First-principles data

Formula  Case  Functional  Remark  Result
substitutional nitrogen impurity (N_O) in an amorphous oxide of In and Zn in the atomic ratio 5:1  at an O site originally bonded to Zn at 1.90 Å, In at 2.09 Å, In at 2.22 Å  HSE06 (relaxed in HSE06)  a learned potential made the glass; not checked against measurements, and a related check on crystals missed; one site in one model  V_O filling energy per ½N$_2$ (charge 0 vacant, -1 occupied, ε$_F$ at the CBM, negative if energy is released) 0.39 eV; V_O filling energy per ½N$_2$ (charge +2 vacant, -1 occupied, ε$_F$ at the CBM, negative if energy is released) 3.31 eV
polar o-ZrO$_2$ co-doped on the cation sublattice with Al (12.5%) and Ta (12.5%)  stress-free, one quasi-random Zr24Al4Ta4O64 cell  r²SCAN+rVV10  -  mean static dielectric constant at fixed strain 26.6; clamped static relative permittivity along a (long axis) 19.6; ε$_{22}$(0), electronic plus ionic, at fixed strain 29.2; clamped static relative permittivity along the polar axis c 31.0
the first transition state in the aqueous cleavage of the Si-N bond of Si(NHSiH3)2(OH)-NHSiH3 (a cluster model of silicon nitride) by water (helped by H2PO4⁻)  3 further explicit waters, etchant at 1 mol/L, associative path; at this point: Si-O forms  ωB97M-V/SMD//B3LYP-D4  -  Si-N Wiberg bond order (bond to the leaving group) 0.56; IAO charge on the central Si atom 1.78 e; charge of the departing N atom in the intrinsic atomic orbital basis -0.98 e; Wiberg bond order (WBO) of the forming silicon–oxygen bond 0.16
amorphous-phase Ga$_2$O$_3$  O atom (bonded to 3 Ga; 3.33 Å from the defect) at interstitial H (charge -1; as a hydroxyl; nearest metals Ga at 2.4 Å, Ga at 2.7 Å, Ga at 3.6 Å, Ga at 3.7 Å and Ga at 3.7 Å)  HSE06 on r²SCAN geometries  such values missed their lab check; a learned potential made the glass; metals trap two of the electrons, and in HSE06 such forms are almost never as stable as charge +1; the sign means little, as η is near 1  electric quadrupole coupling constant C_Q of the O-17 nucleus 4.68 MHz
gas-phase EI fragmentation SiH(NSi$_2$H$_6$) + e⁻ → [NSi$_2$H$_6$]⁺ (rearrangement ion) + SiH + 2e⁻  -  r²SCAN-D4//ωB97X-D3(BJ)  not checked against measurements  thermodynamic threshold (T = 0 K) 10.40 eV
amorphous mixed oxide of indium, gallium and zinc in the atomic proportions 3:1:1  In atom (bonded to 5 O; 3.13 Å from the defect) at interstitial H (charge +1; as a hydroxyl; nearest metals Zn at 2.4 Å, In at 2.6 Å, Ga at 2.7 Å, In at 3.1 Å and In at 3.1 Å)  r2SCAN  such values missed their lab check, which had only other elements; a learned potential made the glass; the sign means little, as η is near 1  quadrupole coupling constant C_Q of ¹¹⁵In -238 MHz; η (EFG) 0.92
pristine Ag(111)  ordered monolayer of the thiol C11H24S (R-SH → RS* + ½ H2, R = undecyl), 5.56 molecules per nm², 2 per cell  r²SCAN+rVV10 on rev-vdW-DF2 geometries  not checked against measurements; without the metal adatoms that real thiolates bind  reaction energy per molecule relative to the uncoated surface and gas-phase molecules (negative = favorable) -1.68 eV
an O vacancy in amorphous In-Ga-Zn oxide (In:Ga:Zn = 2:3:1)  174-atom sample no. 3  DD-PBE0 + transition-state theory with r²SCAN prefactors  a learned potential made the glass; not checked against measurements  lg(D / cm² s⁻¹) at 100 °C, Fermi level at E$_C$, with trapping at charge 0 -30.1; lg(D / cm² s⁻¹) at 200 °C, Fermi level at E$_C$, with trapping at charge 0 -23.8; lg(D / cm² s⁻¹) at 300 °C, Fermi level at E$_C$, with trapping at charge 0 -19.8; lg(D / cm² s⁻¹) at 400 °C, Fermi level at E$_C$, with trapping at charge 0 -16.9
RuAl (110) surface, bare before adsorption, with 8.0 × 10¹⁴ I atoms/cm² adsorbed  reaction HI(g) → I(surface) + 1/2 H2(g), 1.00 nm² cell  r²SCAN+rVV10  this method missed its lab check; r2SCAN+rVV10's magnetism here may be an artefact  mean energy of reaction for building up this coverage from zero -1.82 eV
gaseous NbH  name: niobium monohydride  ωB97M-V//ωB97X-D3(BJ)  -  energy change of the cation on relaxation from the neutral geometry -0.02 eV
transition state of the gas-phase reaction Hf(CH3O)(MeCp)2(CH3) + cyclo[CH2SiH2CH2SiH2] → Hf(CH2SiH2CH2SiH2CH3)(CH3O)(MeCp)2  singlet path; second reactant: a molecular model of a carbosilane ring of two Si; surface modeled: a low-k organosilicate  ωB97X-D3(BJ)  another of the model's groups binds in the highest saddle, which may lie too low  d(Hf–C) of the breaking bond 2.58 Å; MBO of the breaking Hf–C bond 0.55; d(Si–C) of the breaking bond 2.01 Å; MBO of the breaking Si–C bond 0.76; Hf-C distance (forming bond) 2.55 Å; Mayer's bond order for the nascent hafnium-carbon bond 0.42
gas-phase dissociation Ti(OiPr) → Ti + OiPr  -  B2GP-PLYP-D3(BJ)//ωB97X-D3(BJ)  not checked against measurements; a ground state's spin is unsure  bond cleavage energy at 0 K 3.94 eV